Formula & Space group & System & Method & Remark & Result \\
\hline
B8 aluminum monophosphide & - & gold dopant on an aluminum site, site fraction 1/18 & DFT-PBEsol & - & N(E) within ~0.4 eV of E_F 0.207 states/eV per atom \\
Y-Cu-Ga compound YCu₄Ga₈ & #12 & cobalt dopant on a copper site, site fraction 1/8 & DFT-PBEsol & - & N(E) within ~0.4 eV of E_F 0.304 states/eV per atom \\
molybdenum bismuth oxide MoBiO₄ & #30 & - & r2SCAN+rVV10 & doubtful: the average over energy may be far from the value at the Fermi level itself, and can even change the other way & N(E) within ~0.4 eV of E_F 0.157 states/eV per atom \\
Ti-Nb-Ga-Al compound TiNbGaAl & #47 & tin dopant on an aluminum site, site fraction 1/8 & DFT-PBEsol & - & N(E) within ~0.4 eV of E_F 0.555 states/eV per atom \\
C3 Hf1 N3 Nb5 & #156 & neutral carbon-on-nitrogen antisite defect (site 2 of 3), simulation box of 48 atoms & LAK & - & N(E) within ~0.4 eV of E_F 0.309 states/eV per atom \\
Nb-W-Ir compound Nb₆WIr & #38 & tin dopant on a niobium site (site 1 of 4), site fraction 1/24 & DFT-r2SCAN & - & N(E) within ~0.4 eV of E_F 0.634 states/eV per atom \\
La6 P1 Sb5 & #12 & - & DFT-PBEsol & - & N(E) within ~0.4 eV of E_F 0.234 states/eV per atom \\
barium tin germanide Ba₅SnGe₂ & #69 & - & DFT-r2SCAN & - & N(E) within ~0.4 eV of E_F 0.421 states/eV per atom \\
tantalum cobalt silicide Ta₄CoSi & #97 & neutral tantalum vacancy, simulation box of 24 atoms & optB86b-vdW & - & N(E) within ~0.4 eV of E_F 0.893 states/eV per atom \\
U3Cu4Ge4 & C2/m & Pb substituting for Ge (6-fold site), 1 in 12 & PBEsol+SOC & - & N(E) within ~0.4 eV of E_F 1.505 states/eV per atom; net spin magnetisation per cell 18.66 Bohr magnetons; largest on-site spin moment 1.916 Bohr magnetons; maximum absolute site-resolved orbital moment m_orb 2.374 Bohr magnetons \\
zirconium copper telluride Zr₂CuTe₄ & #227 & neutral zirconium-on-copper antisite defect, simulation box of 28 atoms & r2SCAN+SOC & - & N(E) within ~0.4 eV of E_F 0.643 states/eV per atom \\
CaCu5-type lanthanum pentanickel & - & - & LDA (VWN) & - & N(E) within ~0.4 eV of E_F 1.235 states/eV per atom; near-E_F spin polarization -16.99 %; largest on-site spin moment 0.244 Bohr magnetons \\
Pd-Cu-Ga compound Pd₅CuGa₆ & #65 & - & DFT-HSE06 & - & N(E) within ~0.4 eV of E_F 0.245 states/eV per atom \\
Au-Ag-Sn-Bi compound Au₂Ag₂SnBi & #107 & neutral tin-on-bismuth antisite defect, simulation box of 30 atoms & SG4 & - & N(E) within ~0.4 eV of E_F 0.347 states/eV per atom \\
D03 triiron silicide & - & copper dopant on a silicon site, 25% Cu doping & optB86b-vdW & - & N(E) within ~0.4 eV of E_F 0.992 states/eV per atom; near-E_F spin polarization -2.08 %; net spin magnetisation per cell 21.54 Bohr magnetons; largest on-site spin moment 2.414 Bohr magnetons \\
iron iridium silicide Fe₃IrSi₄ & #146 & - & r2SCAN+rVV10 & - & N(E) within ~0.4 eV of E_F 0.492 states/eV per atom; near-E_F spin polarization -57.79 %; largest on-site spin moment 1.237 Bohr magnetons \\